{"formula": "(2×1) reconstruction of clean Si(001)", "case": "band of the Si-H stretch of SiH2 bonded to C and Ge (2 modes per cell) at the reacting site after the step SiH3CH3(g) → SiH2CH3* + H* (at the two atoms of one dimer (bare Si and bare Ge)), A_cell = 2.4 nm²", "xc": "DFT-PBEsol", "remark": "the product may have lower forms", "harmonic wavenumber (intensity-weighted mean) [cm-1]": 2125}
{"formula": "amorphous SiO2 with 4.1 OH/nm²", "case": "band of the antisymmetric Si-O stretch of O bonded to two Si (the higher in wavenumber of 2 such; one mode per cell) at the reacting site after the step O-H* + O-SiH3* → (O)2SiH2* + H2 (earlier: SiH3(NiPr2) binds at O-H and loses NiPr2 as HNiPr2), A_cell = 1.5 nm²", "xc": "r2SCAN+rVV10", "remark": "such values missed their lab check in r2SCAN+rVV10; one small patch, and a learned potential made the glass; the product may have lower forms", "harmonic wavenumber [cm-1]": 1092, "harmonic wavenumber with D in place of H [cm-1]": 1087}